Simulation summary

## hydroxylated monoclinic ZrO2(-111), with 4.5 bridging OH per nm², reaction [C6H6N]* + Ru(EtCp)2 → EtCp* + [C6H6N]Ru(EtCp)* (Ru(EtCp)2 = bis(ethylcyclopentadienyl)ruthenium) at a full inhibitor layer of aniline (bound by aniline + OH* → C6H6N* + H2O; 2.3 per nm²), 1.33 nm² cell, gas at 10 Pa
transition-state theory on ωB97M-V//r2SCAN+rVV10 results
remark: not checked against measurements; from a constrained structure, not a true saddle; the product can fall back, so it assumes a further step that takes 1 s; with estimated vibrations
log10 of the site-normalized net reaction rate in s⁻¹ at 150 °C, with competing channels neglected: -26.3
log10 of the site-normalized net reaction rate in s⁻¹ at 250 °C, with competing channels neglected: -24.1
log10 of the site-normalized net reaction rate in s⁻¹ at 350 °C, with competing channels neglected: -22.7

## bare w-ZnO(10-10), surface Zn atom (bonded to 3 O, and to N of the adsorbate; 0.1 Å above the adsorbate-free surface's top heavy atom; one of 2 alike) beside the adsorbed product of the step Hf(NEtMe)4 → Hf(NEtMe)3* + NEtMe*, coverage 0.75 per nm²
r2SCAN on r2SCAN+rVV10 geometries results
remark: the product may have lower forms
net Bader charge of the zinc atom in the ground state: 1.24 e
Zn Bader charge (core-hole state, incl. hole charge): 1.79 e

## InGaZnO4 (amorphous), O atom (bonded to 1 In, 1 Ga and 2 Zn; to 1 In, 1 Ga and 1 Zn without the defect; 3.08 Å from the defect) at an O vacancy holding two H (charge 0; as two H on metals; the missing O was bonded to 1 Ga and 2 Zn; nearest metals Zn at 1.5 Å, Zn at 2.7 Å, Zn at 2.8 Å, Zn at 3.5 Å and Ga at 3.5 Å)
HSE06 on r2SCAN geometries results
remark: such values missed their lab check; a learned potential made the glass; the structure isn't a minimum in HSE06; includes a lasting rearrangement of the glass; the sign means little, as η is near 1
¹⁷O quadrupole coupling constant (C_Q): 3.13 MHz

## unsupported (101) nanosheet comprising 2 cationic layers of t-HfO2 (P42/nmc), indexed on a 3.6 × 3.6 × 5.2 Å cell, with 4 × (O replaced by 2 F) on each face per 45 Å² cell
r2SCAN+rVV10 results
remark: not checked against measurements; the film left that phase as it relaxed, and what it became depends on the search; the phase may yet survive in DFT; the k-mesh can miss a band edge
IP (average of both sides): 10.14 eV
electron affinity E_vac − E_C (avg. of both sides): 4.07 eV
calculated energy band gap (counting any surface states): 6.07 eV

## Si3N4, recoiling N atom, β-Si3N4 structure, off the threefold axes, bonded to 3 Si, 182-atom cell at 0 K, kicked along [0.21 -0.78 0.57 1], 27° from pointing at a bonded neighbour, on a line that passes 0.8 Å from the Si atom 1.5 Å ahead
r2SCAN molecular dynamics results
peak kinetic energy of the most energetic secondary recoil for a primary recoil of 11.9 eV: 3.3 eV
peak kinetic energy of the most energetic secondary recoil for a primary recoil of 14.3 eV: 4.1 eV
peak kinetic energy of the most energetic secondary recoil for a primary recoil of 17.2 eV: 4.9 eV
peak kinetic energy of the most energetic secondary recoil for a primary recoil of 20.6 eV: 5.9 eV
peak kinetic energy of the most energetic secondary recoil for a primary recoil of 22.6 eV: 6.4 eV
peak kinetic energy of the most energetic secondary recoil for a primary recoil of 24.8 eV: 7.0 eV

## neutral loss of FeH(CO) from rearranged gaseous FeH2(CO)⁺ yielding H⁺
ωB97M-V//ωB97X-D3(BJ) results
remark: not checked against measurements
E_diss at 0 K: 8.95 eV

## aqueous-phase reaction between SiHF(GeH3)2 and H2O forming SiF(OH)(GeH3)2 and H2, undissociated molecules at 1 mol/L in pure water, no explicit solvent
ωB97M-V/SMD//B3LYP-D4 results
remark: checked against only a few measurements
free energy of reaction ΔG_r (T = 25 °C): -77.1 kJ/mol
change in electronic energy on reaction: -64.9 kJ/mol

## amorphous indium zinc oxide (In:Zn = 1:2 in atomic ratio) with interstitial hydrogen, charge -1, with H bonded to In at 1.92 Å, In at 2.04 Å, and 2.55 Å from the nearest O
r²SCAN results
remark: a learned potential made the glass; this method's wavenumbers just missed their lab check
top harmonic frequency among the H vibrations: 1249 cm^-1
net Bader charge of H: -0.47 e